Computed values

## CH₃NC(CH₃)O(a) → CH₃C(O)NCH₂(a) + H(a) on the Ni(111) facet
harmonic transition-state theory on RPBE//rev-vdW-DF2 results
base-10 logarithm of the forward reaction rate constant in s⁻¹ at 200 °C: 3.1
base-10 logarithm of the forward reaction rate constant in s⁻¹ at 300 °C: 4.7
base-10 logarithm of the forward reaction rate constant in s⁻¹ at 400 °C: 5.8
base-10 logarithm of the per-site reverse rate constant in s⁻¹ at 300 °C and unit coverages: 7.1

## interstitial H in amorphous In-Ga-Zn oxide (In:Ga:Zn = 2:3:1), 174-atom sample no. 5
HSE06 (relaxed in HSE06) results
remark: a learned potential made the glass; not checked against measurements; the RPA puts such levels lower in energy
conduction band minimum minus the (+1/-1) transition level from the lowest formation energy over sites in each charge state (only the hydride included for -1): -0.84 eV
E_CBM − ε(+1/-1), each charge state in its own ground-state site: -0.68 eV

## two-atom system of uncharged Ne and Ga in free space, unrestricted formalism, lowest electronic state obtained
scalar-relativistic r2SCAN results
expectation value of the S² operator with the atoms 0.45 Å apart: 0.75
expectation value of the S² operator with the atoms 0.5 Å apart: 3.75
expectation value of the S² operator with the atoms 0.6 Å apart: 3.75
expectation value of the S² operator with the atoms 0.7 Å apart: 3.75
expectation value of the S² operator with the atoms 0.8 Å apart: 0.77
expectation value of the S² operator with the atoms 0.9 Å apart: 0.76

## gas-phase dipolar dissociation e⁻ + Mo(C₄H₆)(CO)₄ → Mo(C₄H₆)(CO)₃⁻ + CO⁺ + e⁻, ligand: butadiene
PBE0-D3(BJ)//ωB97X-D3(BJ) results
remark: not checked against measurements
Eth (thermochemical, 0 K): 13.69 eV